With DD-PBE0 on HSE06 geometries, we obtain for interstitial Ir in monoclinic HfO2 [P21/c] (charge +2, spin 1/2, about Ci symmetry, nucleus: Hf with 7 O at 2.04 to 2.26 Å, 3.78 Å from the atom with the most spin, mean of 2 alike) an integrated spin magnetization in the atom's Voronoi volume of -0.001 electrons.
With DD-PBE0 on HSE06 geometries, we obtain for Ta incorporated on the Si sublattice (Ta_Si) in 4H-carborundum (4H polytype, charge 0, spin 1/2, on the quasi-cubic site of Si, about C1 symmetry, nucleus: Si with 4 C at 1.86 to 1.91 Å, 3.04 Å from the atom with the most spin) (remark: not fully relaxed) an integrated spin magnetization in the atom's Voronoi volume of 0.019 electrons.